pristine Rh(111), band of the up-and-down vibration of H bonded to three Rh (one mode per cell) at the reacting site before the step Br* + H* → HBr (earlier: HBr dissociates at a bond to H), 1.0 nm² supercell by r²SCAN+rVV10 (remark: such values missed their lab check in r2SCAN+rVV10) -> vibrational frequency in the harmonic approximation 1129 cm⁻¹, harmonic wavenumber after deuteration (H → D) 799 cm⁻¹
magnesium aluminum oxide spinel (Fd-3m), point defect Se_O by DD-RSH-CAM (remark: a charge may not be stable) -> emission FWHM at 300 K for electron capture in charge state +1 0.78 eV